Calculated properties

Within r2SCAN, Pd2AgSn [Fm-3m] is found to have a volume of 16.8 Å³/atom.
rhombohedral Mg₂Zn₃STe₄ [R3m] (+0.5% biaxial strain in the (11-20) plane) was studied in r2SCAN, where its lowest optical phonon at the zone centre (negative if imaginary) equals 30.54 cm⁻¹, its mean electronic relative permittivity equals 6.362 and its long-wavelength refractive index (mean over directions) equals 2.522.
CsO4I [F-43m] was studied in LDA, where its bulk modulus equals 23 GPa.
orthorhombic CsH₂I [Pmmn] was studied in rVV10 (remark: without LO-TO splitting), where its top optical phonon equals 4210 cm-1.